Simulation summary

r²SCAN+U gives Co₄InO₈ (space group Cm) a Weiss temperature θ_W of 12 K.

r²SCAN+U gives Ba₂Mn(BO₃)₂ (space group C2/m) a log-log slope of magnetic moment versus volume of 0.03 and a bulk modulus B of 78.9 GPa.

r²SCAN+rVV10 predicts that NaRaPS₄ (space group P2₁/m) has a CBM effective mass of 0.88 m_e.

r²SCAN gives PaCoGeH (space group P-6m2) a plasma frequency ω_p of 2.10 eV, a √⟨v_F²⟩ of 2.70 ×10⁵ m/s, an interconnect figure of merit ρλ of 30.3 ×10⁻¹⁶ Ω m², a min. plasma freq. of 1.73 eV, a largest principal plasma frequency of 2.70 eV and a ρλ along the most favorable axis of 19.0 ×10⁻¹⁶ Ω m².

r²SCAN gives Ta2SeS2 (space group P21/m) a DOS(E_F) (with SOC) of 0.39 per eV per atom.

r²SCAN predicts that Tl₂Mn₂SnS₆ (space group C2/m) has an average atomic basin volume of thallium from Bader analysis of 30.0 Å³, an average atomic basin volume of manganese from Bader analysis of 10.3 Å³, an average atomic basin volume of tin from Bader analysis of 14.4 Å³ and an average atomic basin volume of sulfur from Bader analysis of 26.3 Å³.

r²SCAN+rVV10 gives KScGe₂Cl₈ (space group P-1) an electron effective mass m* (in-plane) of 2.5 m_e, an electron density-of-states effective mass of 5.7 m_e, a CB effective density of states at 300 K of 3.4e+20 per cm³, an energy separation between the two lowest conduction bands of 0.10 eV, an effective mass of holes of 2.4 m_e and an in-plane hole effective mass of 3.5 m_e.

r²SCAN+rVV10 predicts that C₁₂H₁₂N₄O₄Zn (space group P-1) has a theoretical smallest direct band-gap energy E_g,dir of 3.09 eV.

r²SCAN predicts that wurtz-stannite Li₂CdSiS₄ has a CBM effective mass of 0.32 m_e.

r²SCAN+U predicts that MgMnInO₄ (space group P4₁22) has a shortest Mn–O bond length of 1.95 Å, a shortest Mg–O bond length of 2.04 Å and a shortest In–O bond length of 2.05 Å.

r²SCAN predicts that BaCaRhIn₂ (space group P4/mmm) has a mean atoms-in-molecules (AIM) charge on Ba of 1.02 e, a mean atoms-in-molecules (AIM) charge on Ca of 1.25 e, a mean atoms-in-molecules (AIM) charge on Rh of -1.37 e and a mean atoms-in-molecules (AIM) charge on In of -0.45 e.

r²SCAN+U+rVV10 gives CsTmMnCl₆ (space group P312) (remark: 4f levels left out) a theoretical smallest direct band-gap energy E_g,dir of 4.82 eV.

r²SCAN gives SC16 copper monochloride a CBM effective mass of 0.29 m_e. When CuCl (cubic (Td), F-43m) is measured, the electron mass is 0.4 m_e (single crystal).

r²SCAN+U predicts that CsMgPuF₆ (space group Imma) has a shortest Mg–F bond length of 1.98 Å, a shortest Pu–F bond length of 2.30 Å and a shortest Cs–F bond length of 3.05 Å.

r²SCAN predicts that YScZnAl (space group F-43m) has an ε_1 at 633 nm of 1.1 and an Im(ε) at 633 nm of 25.

r²SCAN+rVV10 predicts that Tl2CdSiS4 (space group I-42m) has a mean atoms-in-molecules (AIM) charge on Tl of 0.62 e, a mean atoms-in-molecules (AIM) charge on Cd of 0.94 e, a mean atoms-in-molecules (AIM) charge on Si of 2.66 e and a mean atoms-in-molecules (AIM) charge on S of -1.21 e.

r²SCAN+U gives Co₂TeO₃ (space group C2/c) a formation enthalpy of -0.89 eV per atom.

r²SCAN predicts that Ti₂NbZnC (space group P4/mmm) has a V/N of 14.7 Å³/atom.

r²SCAN gives Mg₂PtZn (space group I-4m2) an electric field gradient V_zz at Zn of -3.02 ×10²¹ V/m², a zinc electric field gradient (EFG) asymmetry parameter of 0.00, an abs(C_Q) for Zn of 8.91 MHz and a Zn NQR frequency ν_NQR (highest line) of 2.67 MHz.

r²SCAN gives La4Ni2Ag5 (space group P2/m) an optical reflectivity R at 450 nm of 50 %, an optical reflectivity R at 550 nm of 54 %, an optical reflectivity R at 633 nm of 55 % and an optical reflectivity R at 650 nm of 55 %.

r²SCAN gives Ca₂Cu₂O₅ (space group Pna2₁) a C44 of 22.2 GPa, a C55 of 63.8 GPa and a C66 of 26.1 GPa.

r²SCAN+rVV10 gives SmYBr3 (space group C2/m) an energy separation ΔE to the next valence band of 0.15 eV.

r²SCAN gives Ca₂Cu₂Si₃ (space group Cmcm) an electric field gradient V_zz at Cu of -1.92 ×10²¹ V/m², a copper electric field gradient (EFG) asymmetry parameter of 0.87, an abs(C_Q) for Cu of 10.2 MHz and a Cu NQR frequency ν_NQR (highest line) of 5.70 MHz.

r²SCAN predicts that CaZnP (space group C2/m) has a C46 of -5.5 GPa.

HSE gives BiSbS₃ (space group Pnma) a theoretical energy band gap of 1.71 eV.

r²SCAN shifted to the HSE06 gap predicts that Rb₂Re₃S₆ (space group C2/c) has a theoretical energy difference ΔE (absorption onset minus band gap) of 0.23 eV, a direct optical absorption onset E_onset at 10 μm⁻¹ of 2.76 eV, a linear absorption coefficient (direct transitions, 589 nm) of 0.00 per μm and a theoretical maximum power conversion efficiency of a 0.5 μm thick solar cell from direct absorption of 13.8 %.

HSE gives Y₂NBrCl₂ (space group C2/m) a theoretical smallest direct band-gap energy E_g,dir of 3.42 eV and a theoretical energy gap including spin-orbit interaction of 2.99 eV.

r²SCAN+rVV10 predicts that AgPb₂IBr₄ (space group C2/m) has an average atomic basin volume of silver from Bader analysis of 20.2 Å³, an average atomic basin volume of lead from Bader analysis of 24.7 Å³, an average atomic basin volume of iodine from Bader analysis of 42.0 Å³ and an average atomic basin volume of bromine from Bader analysis of 32.5 Å³.

r²SCAN gives GdCoSi (space group P4/nmm) a V/N of 17.5 Å³/atom.

r²SCAN+rVV10 predicts that K₃BiPu₃S₈ (space group R-3m) has a magnetic moment per atom of 0.93 μB per atom.

r²SCAN predicts that Ca3Ta3NbN8 (space group R-3m) has an average atomic basin volume of calcium from Bader analysis of 11.6 Å³, an average atomic basin volume of tantalum from Bader analysis of 10.4 Å³, an average atomic basin volume of niobium from Bader analysis of 9.9 Å³ and an average atomic basin volume of nitrogen from Bader analysis of 14.2 Å³.

r²SCAN gives Eu2Ir2O7 (space group Fd-3m) a bulk modulus B of 195 GPa.